Simulation summary

## orthorhombic Co4Ni5Pt (Amm2)
SOGGA11 results
density of states within about 0.2 eV of the Fermi energy: 1.159 states/eV per atom
spin polarization near EF: -68.41 %
maximum atom-resolved spin moment: 1.670 Bohr magnetons

## monoclinic Sc3Au2Al2Zn2 (Cm)
DFT-HSE06 results
density of states within about 0.2 eV of the Fermi energy: 0.318 states/eV per atom

## trigonal Hf3B2N (P-3m1), -1.2% strain applied along the [0001] axis
DFT-r2SCAN results
density of states within about 0.2 eV of the Fermi energy: 0.240 states/eV per atom
E(ε) − E(0): 1.681 meV per atom
uniaxial stress σ (positive in tension): -3.535 GPa

## tetragonal CdSnTe2 (P4/mmm)
DFT-r2SCAN results
density of states within about 0.2 eV of the Fermi energy: 0.201 states/eV per atom
mean magnitude of the group velocity on the Fermi surface: 6.582 10⁵ m/s